First-principles data

According to r2SCAN+U, EuB2O4 in Pbcn has a Curie temperature of 4.0 K, a mean field temperature of 7.0 K, a Curie Weiss temperature of 7.0 K, a magnon bandwidth of 1.0 meV, a spin wave stiffness of 0.93 meV Å² and an exchange stiffness of 0.03 pJ/m.
At the r2SCAN level, CsMg4Mn6O15 in Im-3m shows a Curie temperature of 353 K, a mean field temperature of 605 K, a Curie Weiss temperature of 605 K, a magnon bandwidth of 156 meV, a spin wave stiffness of 213 meV Å² and an exchange stiffness of 6.2 pJ/m.